Relaxed structures from a DFT study of O on C's site at the Si core of the 90° Shockley partial in SiC (F-43m)

They can include metastable forms and reference structures, such as a clean host or a free molecule. Learned potentials proposed many of the starting structures, and made any amorphous part.

The defect in the dipole's cell (C287OSi288, charge +1, net moment 1 μB), relaxed in r2SCAN:
576
Lattice="15.0888 -15.1411 0.0158 16.9147 15.1411 -0.0209 0 0 12.3218" pbc="T T T"
Si 17.463 -12.285 0.011
C 8.437 -7.895 0.015
C 15.637 -5.36 0.004
C 20.925 -5.383 0.006
Si 22.698 -4.787 0.022
Si 6.587 -4.713 0.008
Si 17.428 -4.734 0.003
C 22.749 -2.902 0.024
C 27.844 -2.914 0.007
C 17.53 -2.843 0.001
Si 2.873 -2.196 0.009
Si 14.008 -2.194 0.018
C 2.621 -0.309 0.031
C 14.257 -0.292 0.03
Si 0.813 0.322 0.003
Si 16.098 0.338 -0.002
Si 6.067 0.359 0.019
C 16.285 2.224 0
C 27.27 2.156 0.004
C 11.091 2.339 -0.002
Si 18.09 2.849 -0.006
Si 29.046 2.827 -0.007
C 18.156 4.738 0.001
C 23.547 4.676 0.028
C 12.871 4.781 0.004
Si 25.35 5.32 0.003
Si 14.637 5.394 0.001
Si 19.953 5.355 0.004
C 9.341 7.243 -0.003
C 14.637 7.266 0.005
C 19.964 7.252 0.002
Si 11.104 7.858 0.019
Si 16.403 7.896 -0.001
Si 21.751 7.88 0.006
C 11.08 9.718 0.047
C 16.362 9.78 -0.005
C 21.722 9.783 -0.006
Si 12.826 10.36 0.005
Si 18.126 10.412 -0.008
C 18.03 12.3 -0.016
Si 14.47 12.91 -0.018
Si 10.931 0.505 0.141
Si 23.545 2.751 0.065
Si 24.521 -2.323 0.17
C 25.055 -0.501 0.605
Si 8.848 0.485 1.18
C 26.589 -0.493 1.315
C 13.056 -12.936 1.546
Si 14.817 -12.296 1.549
C 14.739 -10.406 1.548
C 20.036 -10.372 1.531
Si 16.507 -9.771 1.547
C 11.126 -7.895 1.546
C 16.489 -7.883 1.544
C 21.777 -7.885 1.538
Si 12.925 -7.262 1.546
Si 18.26 -7.252 1.543
C 12.958 -5.355 1.545
C 18.288 -5.369 1.543
C 7.514 -5.346 1.546
Si 20.064 -4.755 1.545
Si 9.316 -4.741 1.511
Si 14.764 -4.731 1.544
C 9.293 -2.851 1.453
C 20.144 -2.87 1.54
C 14.866 -2.832 1.546
Si 11.135 -2.382 1.482
Si 16.691 -2.203 1.539
C 22.169 -0.384 1.489
C 16.931 -0.314 1.527
Si 18.764 0.314 1.498
Si 30.175 0.312 1.51
C 3.269 2.228 1.533
C 18.962 2.2 1.529
C 8.471 2.301 1.465
C 13.688 2.298 1.544
Si 20.798 2.802 1.534
Si 4.991 2.9 1.518
Si 15.462 2.897 1.542
Si 10.209 2.959 1.524
C 20.844 4.704 1.543
C 26.243 4.66 1.538
C 10.226 4.8 1.538
C 15.51 4.766 1.543
Si 6.7 5.399 1.508
Si 11.993 5.396 1.545
Si 17.287 5.385 1.541
C 22.655 7.235 1.549
C 17.294 7.27 1.541
Si 13.749 7.883 1.547
Si 19.073 7.895 1.54
C 13.713 9.756 1.549
C 19.039 9.79 1.535
Si 15.462 10.4 1.536
Si 20.816 10.428 1.534
C 15.37 12.284 1.523
Si 17.109 12.932 1.523
C 16.891 14.823 1.518
Si 11.131 -9.812 1.551
Si 7.527 -7.262 1.558
Si 23.546 -7.292 1.55
C 23.54 -5.446 1.559
Si 25.29 -4.835 1.625
C 3.823 -2.816 1.554
Si 21.921 -2.274 1.554
Si 26.963 -2.328 1.555
Si 5.603 -2.152 1.564
C 5.346 -0.264 1.609
O 11.91 0.115 1.635
Si 3.484 0.343 1.562
Si 13.608 0.467 1.572
Si 26.27 2.722 1.551
Si 22.65 5.317 1.567
C 11.99 7.252 1.557
C 25.261 -2.994 1.715
C 24.384 2.104 1.656
Si 23.919 0.23 1.869
C 9.166 -0.308 2.873
Si 8.571 -2.147 3.027
C 29.28 -0.335 3.011
Si 21.34 0.267 3.019
Si 27.402 0.264 2.963
Si 7.59 2.941 3.014
C 7.587 4.794 3.041
C 15.72 -12.926 3.088
Si 17.469 -12.286 3.092
C 12.051 -10.425 3.088
C 17.397 -10.402 3.086
Si 13.834 -9.784 3.087
Si 19.152 -9.762 3.081
C 8.437 -7.897 3.095
C 13.821 -7.887 3.085
C 19.132 -7.889 3.082
Si 15.605 -7.256 3.084
Si 20.895 -7.276 3.08
Si 10.231 -7.249 3.085
C 15.638 -5.362 3.082
C 20.901 -5.418 3.085
C 10.243 -5.322 3.071
Si 22.667 -4.846 3.092
Si 6.64 -4.659 3.093
Si 12.062 -4.711 3.073
Si 17.427 -4.735 3.082
C 22.672 -3.02 3.09
C 27.847 -2.9 3.102
C 12.12 -2.778 3.059
C 17.526 -2.846 3.079
C 6.637 -2.679 3.091
Si 2.866 -2.198 3.088
Si 13.998 -2.182 3.068
Si 19.322 -2.224 3.077
C 2.63 -0.307 3.086
C 14.27 -0.288 3.098
C 19.543 -0.335 3.057
Si 0.826 0.324 3.07
Si 16.115 0.338 3.083
Si 10.874 0.41 3.131
C 16.293 2.224 3.079
C 21.659 2.154 3.097
C 27.245 2.162 3.065
C 5.839 2.34 3.068
C 11.032 2.263 3.065
Si 18.098 2.848 3.075
Si 29.035 2.816 3.06
Si 12.81 2.894 3.089
C 18.163 4.74 3.079
C 23.544 4.675 3.129
C 12.853 4.758 3.087
Si 25.351 5.317 3.087
Si 9.345 5.404 3.075
Si 14.628 5.383 3.085
Si 19.96 5.358 3.083
C 9.34 7.254 3.083
C 14.631 7.257 3.086
C 19.975 7.264 3.08
Si 11.107 7.854 3.103
Si 16.399 7.892 3.081
Si 21.767 7.897 3.085
C 11.089 9.704 3.13
C 16.36 9.776 3.077
C 21.754 9.823 3.076
Si 12.826 10.363 3.095
Si 18.123 10.41 3.074
C 18.026 12.298 3.064
Si 14.464 12.919 3.056
Si 6.031 0.488 3.204
Si 23.534 2.753 3.186
Si 24.354 -2.348 3.268
C 23.841 -0.514 3.732
Si 8.141 0.494 4.245
C 22.301 -0.504 4.405
C 26.733 -0.38 4.548
C 8.454 2.31 4.546
C 13.042 -12.939 4.622
Si 14.811 -12.301 4.627
C 14.736 -10.409 4.628
C 20.035 -10.368 4.629
Si 11.15 -9.787 4.629
Si 16.504 -9.774 4.626
C 11.137 -7.879 4.623
C 16.486 -7.885 4.625
C 21.779 -7.884 4.621
Si 18.257 -7.255 4.622
Si 23.547 -7.282 4.639
Si 7.541 -7.242 4.636
Si 12.929 -7.249 4.621
C 18.282 -5.375 4.623
C 23.542 -5.429 4.645
C 7.544 -5.309 4.632
C 12.958 -5.343 4.613
Si 20.057 -4.768 4.623
Si 9.356 -4.679 4.624
Si 14.764 -4.723 4.617
C 20.13 -2.894 4.621
C 3.807 -2.833 4.623
C 14.859 -2.827 4.609
C 9.395 -2.743 4.618
Si 21.903 -2.33 4.612
Si 26.957 -2.271 4.632
Si 5.572 -2.151 4.629
Si 11.278 -2.152 4.641
Si 16.686 -2.201 4.615
C 16.928 -0.314 4.618
Si 3.428 0.335 4.643
Si 18.742 0.318 4.602
Si 30.155 0.31 4.57
C 3.262 2.228 4.62
C 13.645 2.236 4.623
C 18.951 2.207 4.618
Si 20.779 2.819 4.622
Si 26.341 2.803 4.637
Si 4.987 2.905 4.619
Si 10.2 2.919 4.609
Si 15.435 2.861 4.621
C 15.497 4.744 4.622
C 20.84 4.719 4.627
C 26.28 4.707 4.622
C 10.221 4.775 4.611
Si 22.648 5.336 4.649
Si 6.702 5.397 4.593
Si 11.988 5.386 4.631
Si 17.28 5.372 4.62
C 11.987 7.245 4.64
C 17.29 7.26 4.62
C 22.662 7.255 4.63
Si 13.749 7.877 4.629
Si 19.07 7.888 4.62
C 13.715 9.748 4.628
C 19.035 9.781 4.614
Si 15.462 10.401 4.616
Si 20.811 10.419 4.614
C 15.369 12.29 4.602
Si 17.11 12.934 4.601
C 16.893 14.825 4.583
Si 25.299 -4.824 4.684
C 25.275 -2.973 4.74
C 5.181 -0.283 4.675
C 11.597 -0.262 4.677
Si 13.449 0.36 4.656
C 24.558 2.139 4.741
Si 24.987 0.257 4.954
C 7.84 -0.29 5.956
Si 21.512 0.259 6.048
C 12.183 -2.815 6.15
Si 8.315 -2.146 6.096
C 19.627 -0.338 6.102
C 29.362 -0.338 6.126
Si 27.568 0.263 6.081
C 21.691 2.157 6.138
C 5.883 2.253 6.144
Si 7.595 2.929 6.102
C 7.585 4.784 6.127
C 18.031 12.3 6.145
Si 14.47 12.91 6.143
C 15.714 -12.926 6.169
Si 17.463 -12.285 6.171
C 12.056 -10.416 6.171
C 17.397 -10.397 6.167
Si 13.837 -9.778 6.168
Si 19.15 -9.745 6.162
C 8.441 -7.885 6.177
C 13.82 -7.878 6.164
C 19.137 -7.87 6.163
Si 15.604 -7.25 6.164
Si 20.906 -7.256 6.162
Si 10.238 -7.247 6.164
C 15.635 -5.355 6.161
C 20.924 -5.383 6.167
C 10.267 -5.331 6.15
Si 22.697 -4.787 6.184
Si 6.597 -4.701 6.172
Si 12.081 -4.713 6.158
Si 17.425 -4.732 6.162
C 22.749 -2.902 6.185
C 27.844 -2.914 6.168
C 6.524 -2.808 6.165
C 17.525 -2.841 6.158
Si 2.875 -2.196 6.172
Si 14.022 -2.191 6.159
Si 19.329 -2.221 6.152
C 2.625 -0.308 6.19
C 14.294 -0.306 6.165
Si 0.815 0.323 6.163
Si 16.095 0.331 6.155
Si 6.06 0.359 6.175
C 16.282 2.217 6.16
C 27.27 2.157 6.166
C 11.081 2.352 6.155
Si 18.085 2.847 6.157
Si 23.546 2.754 6.226
Si 29.047 2.828 6.154
Si 12.832 2.912 6.166
C 18.155 4.737 6.162
C 23.55 4.68 6.19
C 12.871 4.773 6.168
Si 25.352 5.326 6.165
Si 9.346 5.391 6.152
Si 14.634 5.388 6.165
Si 19.953 5.356 6.166
C 9.341 7.243 6.16
C 14.637 7.262 6.167
C 19.966 7.254 6.163
Si 11.104 7.858 6.182
Si 16.402 7.893 6.161
Si 21.755 7.885 6.167
C 11.08 9.719 6.209
C 16.363 9.779 6.157
C 21.729 9.788 6.156
Si 12.826 10.36 6.167
Si 18.127 10.411 6.154
Si 24.52 -2.323 6.331
Si 10.922 0.511 6.302
C 25.054 -0.5 6.767
Si 8.822 0.502 7.327
C 26.589 -0.493 7.476
C 9.407 -2.735 7.61
C 8.458 2.314 7.628
C 13.057 -12.935 7.706
Si 14.818 -12.295 7.71
C 14.74 -10.405 7.707
C 20.035 -10.37 7.691
Si 11.132 -9.808 7.712
Si 16.507 -9.77 7.707
C 11.129 -7.888 7.706
C 16.488 -7.88 7.705
C 21.777 -7.885 7.699
Si 12.926 -7.253 7.706
Si 23.546 -7.293 7.712
Si 7.543 -7.236 7.719
Si 18.26 -7.25 7.704
C 18.285 -5.367 7.703
C 23.54 -5.446 7.72
C 7.547 -5.301 7.707
C 12.959 -5.347 7.704
Si 20.062 -4.754 7.706
Si 9.362 -4.668 7.669
Si 14.764 -4.725 7.705
C 20.141 -2.869 7.701
C 3.826 -2.814 7.715
C 14.866 -2.829 7.707
Si 21.919 -2.273 7.714
Si 26.963 -2.327 7.716
Si 11.329 -2.151 7.684
Si 16.688 -2.201 7.7
Si 5.61 -2.148 7.728
C 22.167 -0.383 7.65
C 16.932 -0.314 7.689
Si 3.486 0.343 7.723
Si 13.504 0.337 7.722
Si 18.76 0.313 7.66
Si 30.176 0.312 7.671
C 3.267 2.228 7.694
C 13.653 2.226 7.704
C 18.962 2.201 7.69
Si 26.271 2.724 7.712
Si 20.798 2.805 7.695
Si 4.989 2.902 7.678
Si 10.206 2.949 7.689
Si 15.432 2.858 7.703
C 15.498 4.743 7.704
C 20.847 4.709 7.704
C 26.245 4.664 7.699
C 10.224 4.796 7.702
Si 22.655 5.326 7.728
Si 6.7 5.399 7.668
Si 11.992 5.389 7.707
Si 17.279 5.373 7.702
C 11.989 7.248 7.718
C 17.291 7.263 7.702
C 22.666 7.25 7.71
Si 13.748 7.88 7.708
Si 19.072 7.893 7.701
C 13.713 9.754 7.71
C 19.04 9.788 7.696
Si 15.462 10.399 7.697
Si 20.819 10.43 7.696
C 15.37 12.283 7.684
Si 17.109 12.932 7.683
C 16.893 14.823 7.678
Si 25.289 -4.835 7.787
C 5.348 -0.26 7.772
C 11.762 -0.297 7.754
C 24.385 2.106 7.817
C 25.26 -2.993 7.876
Si 23.918 0.231 8.03
C 9.106 -0.283 9.058
Si 27.402 0.264 9.123
C 15.72 -12.925 9.249
C 12.052 -10.425 9.248
C 17.398 -10.401 9.247
Si 13.835 -9.784 9.246
Si 19.152 -9.761 9.242
C 13.821 -7.886 9.244
C 19.131 -7.889 9.243
Si 15.604 -7.254 9.245
Si 20.895 -7.276 9.241
Si 10.234 -7.238 9.243
C 15.636 -5.359 9.246
C 20.9 -5.418 9.246
C 10.252 -5.307 9.231
Si 12.072 -4.706 9.245
Si 17.425 -4.733 9.244
C 17.522 -2.844 9.244
Si 2.866 -2.199 9.248
Si 19.319 -2.223 9.24
Si 8.597 -2.111 9.183
C 2.633 -0.307 9.249
C 19.539 -0.335 9.22
C 29.28 -0.335 9.171
Si 0.827 0.324 9.231
Si 16.105 0.331 9.247
Si 21.338 0.268 9.181
C 11.025 2.237 9.226
C 16.289 2.217 9.24
C 27.246 2.162 9.225
C 5.832 2.346 9.23
Si 18.092 2.845 9.234
Si 29.035 2.817 9.22
Si 7.585 2.946 9.177
Si 12.798 2.866 9.236
C 12.85 4.742 9.245
C 18.161 4.738 9.239
C 7.585 4.798 9.204
Si 25.352 5.323 9.247
Si 9.345 5.401 9.236
Si 14.622 5.372 9.243
Si 19.959 5.359 9.243
C 9.339 7.252 9.245
C 14.629 7.25 9.246
C 19.976 7.265 9.241
Si 16.397 7.887 9.241
Si 21.77 7.902 9.245
C 16.359 9.773 9.237
C 21.76 9.827 9.236
Si 18.122 10.408 9.233
C 18.025 12.297 9.224
Si 14.464 12.919 9.216
Si 17.469 -12.286 9.253
C 8.44 -7.888 9.256
Si 22.666 -4.846 9.253
Si 6.649 -4.644 9.253
C 22.671 -3.02 9.25
C 27.847 -2.9 9.263
C 12.153 -2.801 9.256
C 6.646 -2.673 9.252
Si 14.013 -2.186 9.252
C 14.294 -0.301 9.278
Si 10.871 0.351 9.263
C 21.659 2.155 9.257
Si 23.535 2.755 9.346
C 23.546 4.679 9.289
Si 11.107 7.853 9.263
C 11.089 9.703 9.29
Si 12.825 10.363 9.255
Si 24.353 -2.348 9.428
Si 6.022 0.497 9.377
C 23.841 -0.514 9.893
Si 8.119 0.507 10.413
C 22.301 -0.504 10.566
C 26.733 -0.381 10.708
Si 30.155 0.309 10.73
C 8.45 2.317 10.713
C 16.893 14.825 10.744
C 13.042 -12.939 10.782
Si 14.811 -12.301 10.788
C 14.736 -10.409 10.788
C 20.034 -10.366 10.792
Si 11.15 -9.789 10.788
Si 16.504 -9.774 10.787
C 11.138 -7.881 10.781
C 16.486 -7.886 10.786
C 21.779 -7.883 10.783
Si 12.931 -7.255 10.783
Si 18.257 -7.256 10.783
Si 23.546 -7.282 10.799
Si 7.54 -7.242 10.797
C 12.962 -5.356 10.779
C 18.282 -5.375 10.785
C 23.542 -5.429 10.806
C 7.544 -5.309 10.793
Si 20.057 -4.768 10.784
Si 25.299 -4.824 10.845
Si 9.356 -4.679 10.783
Si 14.764 -4.726 10.787
C 20.13 -2.894 10.782
C 3.804 -2.834 10.781
C 14.862 -2.828 10.795
C 9.395 -2.744 10.784
Si 21.903 -2.33 10.772
Si 26.957 -2.271 10.792
Si 5.568 -2.153 10.785
Si 11.28 -2.16 10.811
Si 16.686 -2.202 10.786
C 5.179 -0.287 10.847
C 16.926 -0.314 10.788
Si 3.428 0.334 10.809
Si 18.74 0.318 10.767
Si 13.446 0.359 10.806
C 3.262 2.228 10.783
C 13.645 2.234 10.783
C 18.95 2.206 10.778
Si 20.779 2.819 10.782
Si 26.341 2.803 10.797
Si 4.985 2.907 10.782
Si 10.203 2.905 10.758
Si 15.434 2.86 10.777
C 15.497 4.743 10.783
C 20.84 4.719 10.788
C 26.279 4.706 10.781
C 10.222 4.767 10.773
Si 22.648 5.336 10.81
Si 6.702 5.398 10.756
Si 11.986 5.382 10.785
Si 17.279 5.372 10.78
C 11.987 7.243 10.799
C 17.289 7.26 10.781
C 22.662 7.255 10.791
Si 13.748 7.875 10.787
Si 19.069 7.888 10.78
C 13.715 9.747 10.788
C 19.034 9.781 10.773
Si 15.461 10.401 10.776
Si 20.81 10.419 10.773
C 15.369 12.289 10.762
Si 17.11 12.933 10.762
C 25.275 -2.973 10.9
C 11.593 -0.27 10.889
C 24.558 2.139 10.901
Si 24.987 0.257 11.114
C 7.866 -0.294 12.135
Si 8.292 -2.168 12.246
Si 21.513 0.258 12.209
Si 27.567 0.262 12.242
C 15.714 -12.926 12.331
C 12.055 -10.418 12.331
C 17.397 -10.398 12.329
Si 13.836 -9.781 12.33
Si 19.15 -9.745 12.324
C 13.82 -7.884 12.327
C 19.137 -7.871 12.324
Si 10.235 -7.26 12.322
Si 15.605 -7.255 12.327
Si 20.906 -7.256 12.323
C 10.257 -5.35 12.312
Si 12.077 -4.739 12.322
C 6.509 -2.816 12.321
C 12.169 -2.834 12.321
Si 19.333 -2.222 12.314
C 19.629 -0.339 12.264
C 29.362 -0.338 12.286
C 21.69 2.155 12.299
C 5.886 2.252 12.307
Si 7.598 2.929 12.264
Si 12.84 2.928 12.313
C 7.585 4.784 12.291
Si 9.347 5.391 12.309
